Computed values

Task: estimate the transition-state theory on PBEsol result for a single Ru adatom on a (1×1) Ru monolayer on Pt(111) (remark: not checked against measurements; a lower route may have been missed; the added element's arrangement is assumed; the prefactor is assumed, and may be tenfold off).
Answer: exchange rate per path with a surface atom at 25 °C 7.8e-11 s⁻¹, exchange rate per path with a surface atom at 100 °C 2.8e-06 s⁻¹, exchange rate per path with a surface atom at 250 °C 0.42 s⁻¹ and exchange rate per path with a surface atom at 400 °C 310 s⁻¹

Q: What does transition-state theory on r2SCAN+rVV10 give for a single Au adatom on Cu(110) under 3% of biaxial compression (remark: not checked against measurements; the prefactor is assumed, and may be tenfold off)?
A: The exchange rate per path with a surface atom at 25 °C is 1.2e+08 s⁻¹, the exchange rate per path with a surface atom at 100 °C is 8.1e+08 s⁻¹, the exchange rate per path with a surface atom at 250 °C is 7.1e+09 s⁻¹ and the exchange rate per path with a surface atom at 400 °C is 2.4e+10 s⁻¹.

Task: estimate the transition-state theory on RPBE with r2SCAN+rVV10's prefactor result for a single Mg adatom on Al(110) (remark: the same calculation in r2SCAN+rVV10 missed its lab check on barriers; the prefactor is assumed, and may be tenfold off).
Answer: exchange rate per path with a surface atom at 25 °C 1.5e+08 s⁻¹, exchange rate per path with a surface atom at 100 °C 1.2e+09 s⁻¹, exchange rate per path with a surface atom at 250 °C 1.2e+10 s⁻¹ and exchange rate per path with a surface atom at 400 °C 4.2e+10 s⁻¹